Simulation summary

[RPBE//r²SCAN+rVV10] bare Co(0001), reaction TiCl2* → TiCl* + Cl* (further dissociation; following TiCl4 → TiCl3* + Cl* and then TiCl3* → TiCl2* + Cl*; the grafted Ti is bonded to four Co of the surface), 0.84 nm² cell (remark: not checked against measurements): reaction energy ΔE = 0.40 eV
[r²SCAN+rVV10] Cl/Si(100)-(2×1) with Cl-Si-Si-Cl dimers, etch step (*Si)2(*SiCl)Si• + Cl2(g) → (*Si)2(*SiCl)SiCl + Cl(g) (the dangling bond taking Cl from Cl2), cell area 1.18 nm² (remark: not checked against measurements; a state is metallic, and so sensitive to the k-mesh; the by-product is still bonded; without the halogen atom's spin-orbit coupling): ΔE_rxn from isolated reactants to adsorbed products (before desorption) = -2.70 eV
[r²SCAN+rVV10] glassy In₂O₃, reaction In-O + HBr → In-Br + H-O of one molecule with one In-O bond, at one 2.24 Å bond chosen for a low-lying TS, where the attacked In has 5 O neighbors and the leaving O has 4 In, at 97°, 101° and 135° to the bond (remark: this method missed its lab check on reaction energies; a learned potential made the glass; other bonds change too; the search is unsure in glasses with a metal; the molecule falls apart with no barrier): overall reaction energy from the free gas molecule and guest-free glass to the product (negative if downhill) = 0.65 eV
[rev-vdW-DF2] SiBrCl₃(ads) → SiBrCl₂(ads) + Cl(ads) on clean Si-terminated ZrSi₂(021), axes c < a < b (remark: not checked against measurements): ΔE_r (each adsorbed species calculated separately) = -1.71 eV
[PBE0-D3(BJ) on r²SCAN+rVV10 geometries] hydrogenated amorphous carbon (a-C:H) with 36% H (modelled as C96H54), reaction C=C + NH3 → C(NH2)-CH of one molecule with one C=C bond, lowest found in a search over such bonds (remark: the same calculation in r2SCAN+rVV10 missed its lab check on reaction energies; the glass is a bond-switching model): overall reaction energy from the free gas molecule and guest-free glass to the product (negative if downhill) = -1.09 eV
[r²SCAN+rVV10//rev-vdW-DF2] *Ti(CH₃)₂ → *Ti(CH₂)(CH₃) + *H on the Si/Ti-terminated Ti₅Si₃(0001) facet (remark: this method puts whole depositions too far uphill; run without spin, with rev-vdW-DF2's change with spin added; the program warned about an electronic state): ΔE_r (each adsorbed species calculated separately) = -0.94 eV
[PBE0-D3(BJ) on r²SCAN+rVV10 geometries] bond-switch-generated a-SiO₂ of normal density, reaction Si-O + H2 → Si-H + H-O of one molecule with one Si-O bond, for one representative 1.62 Å Si–O bond, attacked Si coordinated by 4 O, leaving O by 2 Si, Si–O–Si angle 127° (remark: the same calculation in r2SCAN+rVV10 missed its lab check on reaction energies; the glass is a bond-switching model): overall reaction energy from the free gas molecule and guest-free glass to the product (negative if downhill) = 1.60 eV
[RPBE//rev-vdW-DF2] the reaction OH* → H* + O* on Si-terminated IrSi(011) (axes b < a < c) precovered with 15.3 Si per nm², 1.57 nm² cell (remark: not checked against measurements; the surface itself rearranges; the layer is metastable): ΔE_r (each adsorbed species calculated separately) = -0.67 eV
[r²SCAN+rVV10] a-Si:H with C_H = 10 at.% (simulation cell: H₁₂Si₁₀₈), reaction Si-H + HCl → Si-Cl + H2 of one molecule with one Si-H bond, representative site, Si–H bond 1.49 Å, attacked Si bound to 2 H and 2 Si, leaving H bound to 1 Si (remark: this method missed its lab check on reaction energies; a learned potential made the glass; some cells of the glass have a lower form): overall reaction energy from the separated molecule and glass to the reacted glass and gaseous by-product (negative if exothermic) = -0.19 eV
[rev-vdW-DF2] elementary step CCHCC(O)CH₂CH₂CC* + * → CH₂C(O)CCHC* + CH₂CC* on Ir(100) (remark: not checked against measurements): ΔE_r (each adsorbed species calculated separately) = -0.16 eV
[optB88-vdW//rev-vdW-DF2] the reaction Si3H8* → SiH3SiH2SiH2* + H* on Ni-terminated δ-Ni2Si(100) (axes b < a < c) precovered with 2.9 CH2CHCH2 per nm², 1.05 nm² cell (remark: not checked against measurements; the layer rearranges into a higher form than its reference, and a lower one may exist; an adsorbate has partly split; it may split as it lands): ΔE_r (each adsorbed species calculated separately) = -0.06 eV
[optB88-vdW//rev-vdW-DF2] HCN* → CH* + N* on Si-terminated tetragonal WSi₂(112) with 14.5 preadsorbed Si atoms/nm², supercell area of 1.24 nm² (remark: not checked against measurements; an adsorbed state may be short-lived; the search may have missed a lower arrangement of the layer): ΔE_r (each adsorbed species calculated separately) = -1.90 eV
[RPBE//rev-vdW-DF2] the reaction Si2H6* → SiH3SiH2* + H* on Si-terminated C54-TiSi2(111) precovered with 1.7 C6H6 per nm², 1.82 nm² cell (remark: not checked against measurements; an adsorbed state may be short-lived; it may split as it lands): ΔE_r (each adsorbed species calculated separately) = -0.16 eV
[RPBE//r²SCAN+rVV10] GaF₃(011̄2) + 1 GaF₃ unit, ligand transfer F* + Si(CH3)4 → CH3* + SiF(CH3)3, which hands CH3 to the added Ga atom (originally bonded to 6 F), 2.01 nm² supercell (remark: not checked against measurements; a surface atom is also pulled from its site): energy of reaction from the isolated reactants to the adsorbed products, without desorption = -1.39 eV
[r²SCAN+rVV10//rev-vdW-DF2] *CH₃OH → *CH₃O + *H on Mo(110) predosed with iodine to 6.2 atoms nm⁻², supercell area of 1.12 nm² (remark: not checked against measurements): ΔE_r (each adsorbed species calculated separately) = -1.50 eV
[r²SCAN+rVV10//rev-vdW-DF2] H transfer from adsorbed CH₃OH to adsorbed acac, giving Hacac* + CH₃O*, on Rh(100), Hacac: acetylacetone (enol), acac: acetylacetonate (remark: not checked against measurements): ΔE_r (each adsorbed species calculated separately) = -0.46 eV
[r²SCAN+rVV10//rev-vdW-DF2] decomposition of CH₂CHCH₂* to CH₂CCH₂* + H* over silicon-terminated NiSi₂(111) with preadsorbed nickel (15.6 atoms/nm²), supercell area of 1.15 nm² (remark: not checked against measurements): ΔE_r (each adsorbed species calculated separately) = 0.86 eV
[optB88-vdW//rev-vdW-DF2] the reaction AlFI* → AlI* + F* on Al-terminated D023-ZrAl3(110) (remark: this method puts whole depositions too far uphill): ΔE_r (each adsorbed species calculated separately) = 0.26 eV
[rev-vdW-DF2] reaction SiH4* → SiH3* + H* on Si-terminated MnP-type RhSi(011) (axes b < a < c) precovered with 4.4 CH2CHCH2 per nm², supercell area of 1.58 nm² (remark: not checked against measurements): ΔE_r (each adsorbed species calculated separately) = -0.94 eV
[r²SCAN+rVV10//rev-vdW-DF2] decomposition of TaCl₅* to TaCl₄* + Cl* over aluminum-terminated Al₃Ta(110) with preadsorbed iodine (4.3 atoms/nm²), supercell area of 1.4 nm² (remark: this method puts whole depositions too far uphill; the layer rearranges into a higher form than its reference, and a lower one may exist; an adsorbed state may be short-lived): ΔE_r (each adsorbed species calculated separately) = -0.34 eV
[r²SCAN+rVV10//rev-vdW-DF2] the reaction Mo(CH3C(CH2)(CH3)N)((CH3)3CN)(N(CH3)2)2* → Mo((CH3)3CN)(N(CH3)2)2* + CH3C(CH2)(CH3)N* on Si-terminated Mo5Si3(110) (remark: this method puts whole depositions too far uphill): ΔE_r (each adsorbed species calculated separately) = -1.22 eV
[RPBE//rev-vdW-DF2] Al(CH₃)₃* → Al(CH₃)₂* + CH₃* on the (110) face of RhAl, Al/Rh-terminated, with 3.0 PF₃ nm⁻² preadsorbed, supercell area of 1.01 nm² (remark: this method puts whole depositions too far uphill; a bond is so stretched that an adsorbate may be little more than its pieces; an adsorbed state may be short-lived): ΔE_r (each adsorbed species calculated separately) = -0.69 eV
[RPBE//rev-vdW-DF2] *CH₃Cl → *CH₃ + *Cl on the Hf/N-terminated HfN(100) facet (remark: not checked against measurements): ΔE_r (each adsorbed species calculated separately) = -3.02 eV
[r²SCAN+rVV10] otherwise clean AlN(101̄0), reaction GaCl2* → GaCl* + Cl* (decomposition of an adsorbed fragment; the group's Cl moves to a surface Al atom that is three or more bonds from its site, and its Ga atom bonds to a surface N atom that is two bonds from its site) at two bonded surface atoms (Al-H and N-GaCl2), cell area 1.23 nm² (remark: not checked against measurements; the initial surface has a lower form; the surface rearranged as it relaxed): ΔE = -0.55 eV